DFT results

| formula | space group | method | result |
|---|---|---|---|
| Sc8PdIn3 | P63mc | r2SCAN | Fermi-level DOS projected onto Sc 3d orbitals (per eV per Sc atom) 0.59; Fermi-level DOS projected onto Pd 4d orbitals (per eV per Pd atom) 0.10; Fermi-level DOS projected onto In 5s orbitals (per eV per In atom) 0.005; Fermi-level DOS projected onto In 5p orbitals (per eV per In atom) 0.14 |
| Sr2Pd5Ga5 | Pmmm | r2SCAN | Fermi-level DOS projected onto Sr 4d orbitals (per eV per Sr atom) 0.39; Fermi-level DOS projected onto Pd 4d orbitals (per eV per Pd atom) 0.26; Fermi-level DOS projected onto Ga 4s orbitals (per eV per Ga atom) 0.041; Fermi-level DOS projected onto Ga 4p orbitals (per eV per Ga atom) 0.50 |
| CaHfPd2 | P4/mmm | r2SCAN | Fermi-level DOS projected onto Ca 3d orbitals (per eV per Ca atom) 0.45; Fermi-level DOS projected onto Hf 5d orbitals (per eV per Hf atom) 0.89; Fermi-level DOS projected onto Pd 4d orbitals (per eV per Pd atom) 0.16 |
| La6 Pd1 Rh3 | P21/m, No. 11 | r2SCAN | Fermi-level DOS projected onto La 5d orbitals (per eV per La atom) 0.84; Fermi-level DOS projected onto La 4f orbitals (per eV per La atom) 0.078; Fermi-level DOS projected onto Rh 4d orbitals (per eV per Rh atom) 0.13; Fermi-level DOS projected onto Pd 4d orbitals (per eV per Pd atom) 0.10 |
| Al4 Fe1 Sc1 | Pmma, No. 51 | r2SCAN | Fermi-level DOS projected onto Sc 3d orbitals (per eV per Sc atom) 0.39; Fermi-level DOS projected onto Fe 3d orbitals (per eV per Fe atom) 0.94; Fermi-level DOS projected onto Al 3p orbitals (per eV per Al atom) 0.17 |
| C2 Cu1 In1 Ti4 | P-6m2, No. 187 | r2SCAN | Fermi-level DOS projected onto Ti 3d orbitals (per eV per Ti atom) 0.73; Fermi-level DOS projected onto Cu 3d orbitals (per eV per Cu atom) 0.13; Fermi-level DOS projected onto In 5s orbitals (per eV per In atom) 0.032; Fermi-level DOS projected onto In 5p orbitals (per eV per In atom) 0.15; Fermi-level DOS projected onto C 2p orbitals (per eV per C atom) 0.061 |
| MgTaCo2 | Fm-3m | r2SCAN | Fermi-level DOS projected onto Ta 5d orbitals (per eV per Ta atom) 0.34; Fermi-level DOS projected onto Co 3d orbitals (per eV per Co atom) 0.23 |
| Ba1 Cr1 Cu1 Te3 | Cmcm, No. 63 | r2SCAN+rVV10 | Fermi-level DOS projected onto Ba 5d orbitals (per eV per Ba atom) 0.043; Fermi-level DOS projected onto Cu 3d orbitals (per eV per Cu atom) 0.15; Fermi-level DOS projected onto Cr 3d orbitals (per eV per Cr atom) 0.18; Fermi-level DOS projected onto Te 5s orbitals (per eV per Te atom) 0.007; Fermi-level DOS projected onto Te 5p orbitals (per eV per Te atom) 0.21 |
| B4 Ca1 Zr1 | P6/mmm, No. 191 | r2SCAN | Fermi-level DOS projected onto Ca 3d orbitals (per eV per Ca atom) 0.57; Fermi-level DOS projected onto Zr 4d orbitals (per eV per Zr atom) 0.45; Fermi-level DOS projected onto B 2p orbitals (per eV per B atom) 0.13 |
| LaCe2Pd4Ge2Si2 | Immm | r2SCAN | Fermi-level DOS projected onto La 5d orbitals (per eV per La atom) 0.64; Fermi-level DOS projected onto La 4f orbitals (per eV per La atom) 0.066; Fermi-level DOS projected onto Ce 5d orbitals (per eV per Ce atom) 0.74; Fermi-level DOS projected onto Ce 4f orbitals (per eV per Ce atom) 0.86; Fermi-level DOS projected onto Pd 4d orbitals (per eV per Pd atom) 0.26; Fermi-level DOS projected onto Ge 4s orbitals (per eV per Ge atom) 0.016 |
| Ag1 S1 Se2 Y4 | P2/m, No. 10 | r2SCAN | Fermi-level DOS projected onto Ag 4d orbitals (per eV per Ag atom) 0.050; Fermi-level DOS projected onto Y 4d orbitals (per eV per Y atom) 0.93; Fermi-level DOS projected onto Se 4p orbitals (per eV per Se atom) 0.12; Fermi-level DOS projected onto S 3p orbitals (per eV per S atom) 0.069 |
| N2 Pd1 Ti4 | Cmcm, No. 63 | r2SCAN | Fermi-level DOS projected onto Ti 3d orbitals (per eV per Ti atom) 0.80; Fermi-level DOS projected onto Pd 4d orbitals (per eV per Pd atom) 0.37; Fermi-level DOS projected onto N 2p orbitals (per eV per N atom) 0.066 |
| Fe5 Mn5 Si6 | Amm2, No. 38 | r2SCAN | Fermi-level DOS projected onto Mn 3d orbitals (per eV per Mn atom) 0.53; Fermi-level DOS projected onto Fe 3d orbitals (per eV per Fe atom) 0.74; Fermi-level DOS projected onto Si 3p orbitals (per eV per Si atom) 0.14 |
| La2CoRh | Amm2 | r2SCAN | Fermi-level DOS projected onto La 5d orbitals (per eV per La atom) 0.54; Fermi-level DOS projected onto La 4f orbitals (per eV per La atom) 0.057; Fermi-level DOS projected onto Co 3d orbitals (per eV per Co atom) 0.47; Fermi-level DOS projected onto Rh 4d orbitals (per eV per Rh atom) 0.18 |
| Cr2 Ni1 Rh1 | P4/mmm, No. 123 | r2SCAN | Fermi-level DOS projected onto Cr 3d orbitals (per eV per Cr atom) 0.81; Fermi-level DOS projected onto Ni 3d orbitals (per eV per Ni atom) 0.48; Fermi-level DOS projected onto Rh 4d orbitals (per eV per Rh atom) 0.62 |
| Ti2Te | I4/mmm | r2SCAN | Fermi-level DOS projected onto Ti 3d orbitals (per eV per Ti atom) 0.88; Fermi-level DOS projected onto Te 5s orbitals (per eV per Te atom) 0.011; Fermi-level DOS projected onto Te 5p orbitals (per eV per Te atom) 0.057 |
| Sr5InGa4 | P4/mmm | r2SCAN | Fermi-level DOS projected onto Sr 4d orbitals (per eV per Sr atom) 0.17; Fermi-level DOS projected onto In 5s orbitals (per eV per In atom) 0.039; Fermi-level DOS projected onto In 5p orbitals (per eV per In atom) 0.24; Fermi-level DOS projected onto Ga 4s orbitals (per eV per Ga atom) 0.015; Fermi-level DOS projected onto Ga 4p orbitals (per eV per Ga atom) 0.24 |
| Bi3 Sb1 Sn3 | P-1, No. 2 | r2SCAN+rVV10 | Fermi-level DOS projected onto Sn 5s orbitals (per eV per Sn atom) 0.072; Fermi-level DOS projected onto Sn 5p orbitals (per eV per Sn atom) 0.39; Fermi-level DOS projected onto Bi 6s orbitals (per eV per Bi atom) 0.039; Fermi-level DOS projected onto Bi 6p orbitals (per eV per Bi atom) 0.46; Fermi-level DOS projected onto Sb 5s orbitals (per eV per Sb atom) 0.052; Fermi-level DOS projected onto Sb 5p orbitals (per eV per Sb atom) 0.40 |
| Al2 Au1 Pt1 Zr2 | P-6m2, No. 187 | r2SCAN | Fermi-level DOS projected onto Zr 4d orbitals (per eV per Zr atom) 0.81; Fermi-level DOS projected onto Pt 5d orbitals (per eV per Pt atom) 0.24; Fermi-level DOS projected onto Au 5d orbitals (per eV per Au atom) 0.11; Fermi-level DOS projected onto Al 3p orbitals (per eV per Al atom) 0.25 |
| N2 Sn2 Sr3 | P21/m, No. 11 | r2SCAN+rVV10 | Fermi-level DOS projected onto Sr 4d orbitals (per eV per Sr atom) 0.12; Fermi-level DOS projected onto Sn 5s orbitals (per eV per Sn atom) 0.014; Fermi-level DOS projected onto Sn 5p orbitals (per eV per Sn atom) 0.38; Fermi-level DOS projected onto N 2p orbitals (per eV per N atom) 0.087 |
| Ge3 Pt4 Sc1 Sr2 | P-4m2, No. 115 | r2SCAN | Fermi-level DOS projected onto Sr 4d orbitals (per eV per Sr atom) 0.34; Fermi-level DOS projected onto Sc 3d orbitals (per eV per Sc atom) 0.54; Fermi-level DOS projected onto Pt 5d orbitals (per eV per Pt atom) 0.28; Fermi-level DOS projected onto Ge 4s orbitals (per eV per Ge atom) 0.038; Fermi-level DOS projected onto Ge 4p orbitals (per eV per Ge atom) 0.41 |
| SrCa2Sn4 | C2/c | r2SCAN | Fermi-level DOS projected onto Sr 4d orbitals (per eV per Sr atom) 0.21; Fermi-level DOS projected onto Ca 3d orbitals (per eV per Ca atom) 0.13; Fermi-level DOS projected onto Sn 5s orbitals (per eV per Sn atom) 0.023; Fermi-level DOS projected onto Sn 5p orbitals (per eV per Sn atom) 0.17 |
| Hf1 Sc3 Zr2 | Pmmn, No. 59 | r2SCAN | Fermi-level DOS projected onto Sc 3d orbitals (per eV per Sc atom) 1.08; Fermi-level DOS projected onto Hf 5d orbitals (per eV per Hf atom) 0.94; Fermi-level DOS projected onto Zr 4d orbitals (per eV per Zr atom) 0.94 |
| Ag1 In2 Ir2 La5 | P4/mbm, No. 127 | r2SCAN | Fermi-level DOS projected onto La 5d orbitals (per eV per La atom) 0.63; Fermi-level DOS projected onto La 4f orbitals (per eV per La atom) 0.077; Fermi-level DOS projected onto Ir 5d orbitals (per eV per Ir atom) 0.17; Fermi-level DOS projected onto Ag 4d orbitals (per eV per Ag atom) 0.032; Fermi-level DOS projected onto In 5s orbitals (per eV per In atom) 0.040; Fermi-level DOS projected onto In 5p orbitals (per eV per In atom) 0.39 |
| Am4Ti4O9S4 | Cm | r2SCAN | Fermi-level DOS projected onto Am 6d orbitals (per eV per Am atom) 0.089; Fermi-level DOS projected onto Am 5f orbitals (per eV per Am atom) 2.63; Fermi-level DOS projected onto Ti 3d orbitals (per eV per Ti atom) 0.26; Fermi-level DOS projected onto O 2p orbitals (per eV per O atom) 0.060; Fermi-level DOS projected onto S 3p orbitals (per eV per S atom) 0.10 |
| Mg2Ni5P3 | Cmc21 | r2SCAN | Fermi-level DOS projected onto Ni 3d orbitals (per eV per Ni atom) 0.62; Fermi-level DOS projected onto P 3p orbitals (per eV per P atom) 0.43 |
| O6 Pd2 Te1 | P42/mnm, No. 136 | r2SCAN | Fermi-level DOS projected onto Pd 4d orbitals (per eV per Pd atom) 0.37; Fermi-level DOS projected onto Te 5s orbitals (per eV per Te atom) 0.018; Fermi-level DOS projected onto Te 5p orbitals (per eV per Te atom) 0.065; Fermi-level DOS projected onto O 2p orbitals (per eV per O atom) 0.072 |
| Mg5Ag4Zn | P4/mmm | r2SCAN | Fermi-level DOS projected onto Ag 4d orbitals (per eV per Ag atom) 0.024; Fermi-level DOS projected onto Zn 3d orbitals (per eV per Zn atom) 0.004 |
| B2 Cu1 Ni2 | P4/mbm, No. 127 | r2SCAN | Fermi-level DOS projected onto Ni 3d orbitals (per eV per Ni atom) 0.40; Fermi-level DOS projected onto Cu 3d orbitals (per eV per Cu atom) 0.097; Fermi-level DOS projected onto B 2p orbitals (per eV per B atom) 0.23 |
| Ag2 Ga1 Y1 | P63/mmc, No. 194 | r2SCAN | Fermi-level DOS projected onto Y 4d orbitals (per eV per Y atom) 1.05; Fermi-level DOS projected onto Ag 4d orbitals (per eV per Ag atom) 0.081; Fermi-level DOS projected onto Ga 4s orbitals (per eV per Ga atom) 0.027; Fermi-level DOS projected onto Ga 4p orbitals (per eV per Ga atom) 0.64 |
| C5 O3 Ti8 | R-3m, No. 166 | r2SCAN | Fermi-level DOS projected onto Ti 3d orbitals (per eV per Ti atom) 0.60; Fermi-level DOS projected onto C 2p orbitals (per eV per C atom) 0.078; Fermi-level DOS projected onto O 2p orbitals (per eV per O atom) 0.086 |
| FeIr | Pnma | r2SCAN | Fermi-level DOS projected onto Fe 3d orbitals (per eV per Fe atom) 0.64; Fermi-level DOS projected onto Ir 5d orbitals (per eV per Ir atom) 0.70 |